Calculated properties

Al vacancy near the pseudomorphic Al₀.₂₅Ga₀.₇₅N/GaN(0001) interface, 6.1 Å into the Al0.25Ga0.75N from interface 2, the N face, (000-1), of GaN against Al0.25Ga0.75N, at a site bonded to 4 N
functional: HSE06
remark: one site in one model; a broken-symmetry spin state
net spin polarization N↑ − N↓ in charge state +1: 0.00 μB
shortest distance between N atoms on opposite sides of the vacancy, charge state +1: 3.54 Å
largest local magnetic moment by Hirshfeld analysis, on N, charge state +1: 0.76 μB

a-InGaZnO (In:Ga:Zn = 2:1:3), O atom (bonded to 3 Zn; to 1 In and 3 Zn without the defect; 1.48 Å from the defect) at an O vacancy holding two H (charge +2; as one H on metal and a hydroxyl; the missing O was bonded to 3 In and 1 Zn; nearest metals In at 2.0 Å, Zn at 2.3 Å, In at 2.4 Å, In at 2.8 Å and Zn at 2.8 Å)
functional: r2SCAN
remark: not checked against measurements; a learned potential made the glass; without the cell's charged background, about 0.2 eV higher per unit of positive charge; with the core hole its sign may differ
O 1s BE shift (initial state only) vs. mean O BE of the defect-free film: 0.10 eV
ΔE_B(O 1s, initial state) with respect to the same site in the defect-free cell: -0.12 eV

SiF₄ on GaN(0001), top Ga atoms three-quarters OH-terminated and one-quarter H₂O-terminated, coverage 0.95 per nm², intact
functional: HSE06-D3//r2SCAN+rVV10
remark: not checked against measurements; the slab has an unscreened polarization field; the surface is metastable, as it has a lower form; a bond of the surface opens
adsorbate binding energy E_b (more negative = stronger binding): -1.06 eV

gaseous InMe(NHtBu), name: (tert-butylamido)(methyl)indium
functional: CCSD(T)//ωB97X-D3(BJ)
remark: not checked against measurements
IE_v: 6.95 eV
IP_ad: 5.89 eV
E(neutral) − E(anion) with both at the neutral equilibrium geometry: 1.06 eV
adiabatic electron affinity: 1.65 eV
E(neutral) − E(anion) at the anion's equilibrium geometry: 1.89 eV

beta-SiC, Ag_Si, 3C polytype, charge -2, spin 1/2, about C3v symmetry, nucleus: Si with 4 C at 1.82 to 1.90 Å, 4.97 Å from the atom with the most spin, mean of 3 alike
functional: PBEsol on HSE06 geometries
remark: a mean over unlike nuclei or directions
N↑ − N↓ in the atom's Voronoi cell: 0.015 electrons

interstitial H near the interface of amorphous ZrO2 on amorphous Al2O3, 5.8 Å into the amorphous ZrO2 from interface 2, bonded to 1 O at charge +1, bonded to 2 Zr at charge -1
functional: HSE06
remark: one site in one model; a metastable level; the glass itself may hold the carrier; the H stays a proton, with its electrons on the stack's own atoms; its depth differs with its charge; this method missed its lab check; includes rebonding
unrelaxed trap level (0 → +1, initial-state geometry) above the valence band top of amorphous ZrO₂: 3.60 eV
ionic relaxation energy in charge state +1 after a vertical transition from charge state 0: 1.44 eV
ΔQ = (Σ m_i ΔR_i²)^½ between charge states +1 and 0: 10.3 amu^½ Å

SiF₃CH₃ on the Si/Ti-terminated C54 TiSi₂(131) surface (a < b < c setting)
functional: r2SCAN+rVV10//rev-vdW-DF2
remark: the same calculation in rev-vdW-DF2 missed its lab check
adsorption energy ΔE_ads (exothermic negative): -0.90 eV
ΔE_form (ref. CH₄(g), SiH₄(g), HF(g), H₂(g)): -5.02 eV

Y single atom + V_Se(top) in free-standing InSe monolayer, where it lands from above, in a periodic sheet of 63 atoms
functional: HSE06+rVV10 on r2SCAN+rVV10 geometries
ε_HOMO relative to E_vac on the atom's side: -4.85 eV
ε_LUMO relative to E_vac on the atom's side: -3.95 eV

HCOOH(ads) → CHOH(ads) + O(ads) on acetylacetonate-covered Mo(321) (1.8 ligands/nm²), 1.67 nm² cell, acac: acetylacetonate
functional: optB88-vdW//rev-vdW-DF2
remark: the same calculation in rev-vdW-DF2 missed its lab check on clean surfaces' barriers; the layer has a lower arrangement that the search missed
transition-state energy relative to the adsorbed reactant: 0.66 eV
E_a of the reverse step, with the products adsorbed apart as the reference: 1.83 eV

amorphous In-Zn oxide (In:Zn = 1:5), Zn atom (bonded to 4 O; 3.68 Å from the defect) at interstitial H (charge -1; as H on metal; nearest metals Zn at 1.6 Å, Zn at 1.8 Å, Zn at 2.2 Å, Zn at 3.3 Å and Zn at 3.3 Å)
functional: LAK on r2SCAN geometries
remark: such values missed their lab check; a learned potential made the glass; usually not the lowest form at this charge; includes a lasting rearrangement of the glass
⁶⁷Zn quadrupole coupling C_Q (eQV_zz/h): 24.8 MHz

atomic C adsorbed on Si-terminated tetragonal WSi2(112) precovered with 14.5 Si per nm², 1.24 nm² cell
functional: RPBE//rev-vdW-DF2
remark: the same calculation in rev-vdW-DF2 missed its lab check on clean surfaces; the surface itself rearranges; the search may have missed a lower arrangement of the layer
E_ads − E_ads(clean surface), positive if weaker: -1.17 eV

fluorinated rutile GeO₂(110) surface (5.6 terminal and 5.6 bridging F per nm²) after adsorption of 7.5 HF per nm², 1.07 nm² cell
functional: r2SCAN+rVV10
remark: a rebuilt layer, which a real surface needn't reach; from a provisional projection; sensitive to the slab's thickness
average Ge-O back-bond ICOHP before surface modification (bonds that stay intact, surface Ge that receives 1 added F): -5.27 eV
avg. ICOHP (Ge–O back bonds, intact), after modification, surface Ge bound to 1 added F: -6.23 eV

amorphous SiO2 with 4.1 OH per nm², reaction O-H* + O-Sn(iPr)(NMe2)2* → (O)2Sn(iPr)(NMe2)* + HNMe2 (later ligand exchange; following O-H* + Sn(iPr)(NMe2)3 → O-Sn(iPr)(NMe2)2* + HNMe2; the grafted Sn is bonded to one O of the surface), 1.45 nm² cell
functional: HSE06-D3(BJ)//r2SCAN+rVV10 with a ωB97M-V cluster correction
remark: r2SCAN+rVV10 missed its lab check on barriers; may be largely strain; one patch of a glass that a learned potential made
reaction barrier: 0.19 eV
reverse energy barrier from the product state before desorption: 0.47 eV
maximum rise in energy from any state to a later one on the full reaction and desorption profile: 0.73 eV

cubic Ge [Fd3̄m], substitutional Cu on the Ge site at the 90° Shockley partial dislocation, Burgers vector 1/6⟨112⟩, line along ⟨110⟩, glide plane (111), core structure: glide set, with the single-period reconstruction, one defect per 16.1 Å of line
functional: r2SCAN
remark: not checked against measurements
charge transition level ε(0/-1) in the bulk, relative to the VBM: 0.06 eV
charge transition level ε(-1/-2) in the bulk, relative to the VBM: 0.25 eV

the first transition state in the aqueous cleavage of the Al-O bond of AlCl2(H2O)-OAl(OH)2(H2O) (a cluster model of Al2O3) by HF, 3 further explicit waters, etchant at 1 mol/L, a path on which the metal first binds the new group; at this point: Al-F forms
functional: ωB97M-V/SMD//B3LYP-D4
bond order (Wiberg) of the Al–O linkage to the departing fragment: 0.45
central Al atomic charge (IAO): 1.22 e
IAO-derived partial atomic charge on the O being displaced: -0.88 e
bond order (Wiberg) of the nascent Al–F bond: 0.13

clean Si(100)-p(2×2) asymmetric-dimer surface after addition of 8.5 F/nm², one impact of a neutral 25 eV Ar atom, incident along the normal, aimed at a point 0.1 Å from the highest Si atom, on a line that passes 0.78 Å from F 1.4 Å above the top and 0.10 Å from Si at the top, slab at 0 K, depths below the host's highest atom, negative above it
functional: r2SCAN molecular dynamics
remark: one trajectory, not a mean
increase in potential energy at t = 93.5 fs: 11.94 eV
increase in potential energy at t = 178.2 fs: 18.74 eV
increase in potential energy at t = 262.2 fs: 14.72 eV
increase in potential energy at t = 387.8 fs: 11.84 eV
increase in potential energy at t = 471.2 fs: 10.68 eV
increase in potential energy at t = 512.7 fs: 10.79 eV

e⁻ + Ru(allyl)(CO)₂ → [Ru(allyl)(CO)₂]⁻* → Ru(CO)₂ + allyl⁻, gas phase
functional: CCSD(T)//ωB97X-D3(BJ)
remark: not checked against measurements
thermodynamic threshold energy at 0 K: 2.65 eV

amorphous Ta3N5, reaction Ta-N + HCl → Ta-Cl + H-N of one molecule with one Ta-N bond, at one 2.06 Å bond picked as typical, with the attacked Ta bonded to 5 N, and the leaving N to 4 Ta at angles of 100°, 112° and 134° to the bond, in the product
functional: r2SCAN+rVV10
remark: a learned potential made the glass; other bonds change too; the molecule splits at another bond first; the attacked bond doesn't fully break
internuclear distance r between the attacked tantalum and the leaving nitrogen: 2.09 Å
separation between the Ta under attack and the incoming molecule's Cl: 2.81 Å
r(Cl_mol···H_transferred): 4.79 Å
distance d(N–H) between the leaving and transferred atoms: 1.04 Å

AbC AbC-stacked parallel CdCl₂-on-ZrSe₂ heterobilayer, sites lettered from the bottom, anions in capitals, strained to a common lattice
functional: rev-vdW-DF2 with spin-orbit coupling
remark: not checked against measurements
computed electronic band gap: 0.32 eV

a-InGaZnO (In:Ga:Zn = 1:1:4), O atom (bonded to 2 Ga and 2 Zn; 3.11 Å from the defect) at interstitial H (charge -1; as H on metal; nearest metals Zn at 1.6 Å, Ga at 2.2 Å, Ga at 2.6 Å, Ga at 3.0 Å and Zn at 3.1 Å)
functional: r2SCAN
remark: not checked against measurements; a learned potential made the glass; usually not the lowest form at this charge; includes a lasting rearrangement of the glass; without the cell's charged background, about 0.2 eV higher per unit of positive charge; with the core hole its sign may differ
O 1s BE shift (initial state only) vs. mean O BE of the defect-free film: -0.10 eV
ΔE_B(O 1s, initial state) with respect to the same site in the defect-free cell: -0.03 eV

Ga-Zn-O in the amorphous phase (Ga:Zn at. ratio 1:1), O atom (bonded to 1 Ga and 3 Zn at 1.84 to 2.17 Å), defect-free, quenched sample 5
functional: r2SCAN
remark: such values missed their lab check; a learned potential made the glass
¹⁷O QCC (C_Q): 3.23 MHz
EFG asymmetry parameter η: 0.69

beta-Si₃N₄, V_N-B_Si, on the N site with 3 Si neighbours at a mean 1.73 Å, net spin 0 μB at charge +2 and 1 μB at charge +1
functional: r2SCAN
remark: one charge is never the lowest (negative U); such values missed their lab check
relaxation energy in charge state +2, from the equilibrium geometry of charge state +1: 1.68 eV
electron–phonon coupling strength (Huang–Rhys factor) in charge state +2, from the geometry of charge state +1: 55
effective harmonic phonon energy of the q = +2 potential energy curve in the +2/+1 configuration coordinate diagram: 28 meV
relaxation energy in charge state +1, from the equilibrium geometry of charge state +2: 2.22 eV
electron–phonon coupling strength (Huang–Rhys factor) in charge state +1, from the geometry of charge state +2: 57
effective harmonic phonon energy of the q = +1 potential energy curve in the +2/+1 configuration coordinate diagram: 36 meV

Rh(111) (clean surface), ordered monolayer of the carboxylic acid C8H8O2 (R-COOH → RCOO* + ½ H2, R = benzyl), 4.6 molecules per nm², 2 per cell
functional: optB88-vdW on rev-vdW-DF2 geometries
remark: this kind of calculation missed its lab check; such changes were mostly too negative; noisy by about 0.05 eV
overlayer-induced change in work function ΔW: -1.44 eV

slab model of the orthorhombic Pca21 ZrO₂ (011) surface (free-standing, 6 cation layers), polar axis c, with 1 × (OH⁻ added on the positive face and H⁺ added on the negative face) per 38 Å² cell
functional: HSE06 on r2SCAN+rVV10 geometries
remark: not checked against measurements; the bare film is only metastable
H₂O adsorption energy per pair of charges placed on the faces, relative to the clean slab (negative if exothermic): -2.815 eV

HfAl₂O₅ glass, one triplet O2 molecule, at one cell's bottleneck, in a ring of 3 Al, 2 Hf and 5 O atoms, centred 1.55 Å from the nearest atom of the undisturbed glass, closest contact O to Al 2.09 Å
functional: r2SCAN on r2SCAN+rVV10 geometries
remark: not checked against measurements; a learned potential made the glass; bonds of the glass change; the search can miss sites where the gas takes an electron or reacts; for the intact gas, which may also react with the glass; the gas is partly an ion, which semilocal DFT favours; the barrier is only a lower bound for its path; a lower path may be missing
E_TS − E_gas for permeation (TS: highest point of the easiest path through the glass, gas: free-gas reference state): 3.80 eV
diffusion barrier (highest point on the lowest-barrier path through the glass, relative to the lowest-energy site): 2.81 eV

In-Ga-O in the amorphous phase (In:Ga at. ratio 3:1), O atom (bonded to 3 In at 2.07 to 2.14 Å), defect-free, quenched sample 8
functional: HSE06 on r2SCAN geometries
remark: such values missed their lab check; a learned potential made the glass
¹⁷O QCC (C_Q): 4.27 MHz

a-InGaZnO₄ at a low density of 4.75 g/cm³, O atom (bonded to 2 In, 1 Ga and 1 Zn; 3.41 Å from the defect) at two interstitial H from a split H2 (charge 0; as one H on metal and a hydroxyl; the metals nearest to either H are Zn at 1.9 Å, In at 1.9 Å, Ga at 2.4 Å, In at 2.5 Å and Zn at 3.2 Å)
functional: LAK on r2SCAN geometries
remark: such values missed their lab check; a learned potential made the glass
¹⁷O QCC (C_Q): 1.68 MHz

hydroxylated m-HfO₂(1̄11) with 2.3 terminal OH, 2.3 bridging OH and 2.3 H₂O per nm², F atom (bonded to 2 Hf of the surface) of reacted F2 (split into 2 × F (on Hf)), coverage 0.76 per nm²
functional: HSE06 ΔSCF on r2SCAN+rVV10 geometries
remark: not checked against measurements; other products may be lower
chemical shift ΔE_b of the fluorine 1s binding energy relative to fluorine bonded to fluorine in F₂ vapour: -7.58 eV

silicon-doped AlAs (F-43m) with a dopant concentration of 6.8×10²⁰ atoms/cm³ (3.12% of the aluminum replaced), periodic array of neutral dopants, at the undoped r2SCAN lattice, no spin-orbit coupling
functional: TASK on r2SCAN geometries
remark: not checked against measurements
number of free electrons donated by each dopant atom: 1

aqueous reaction with reactants Si(NH₂)₃(SiH₃) and H₂O and products Si(OH)(NH₂)₃ and SiH₄, undissociated molecules at 1 mol/L in pure water, no explicit solvent
functional: r2SCAN-D4/SMD//B3LYP-D4
remark: checked against only a few measurements
G(products) − G(reactants) at 25 °C: -121.4 kJ/mol

gas-phase dissociative ionization e⁻ + Hf(OMe)3(SMe) → Hf(OMe)3 + SMe⁺ (rearranged) + 2 e⁻
functional: r2SCAN-D4//ωB97X-D3(BJ)
remark: not checked against measurements
thermodynamic threshold energy at 0 K: 11.75 eV

GaN (hexagonal, P63mc) with 6.25% Pb occupancy on the Ga site (2.7×10²¹ cm⁻³), periodic array of neutral dopants, at the undoped r2SCAN lattice, no spin-orbit coupling
functional: TASK on r2SCAN geometries
remark: not checked against measurements; its carriers are neither clearly free nor bound
total magnetic moment per dopant: 0.62 μB
Pb local moment: 0.15 μB
magnetic moment μ_NN on the neighbors of Pb: 0.41 μB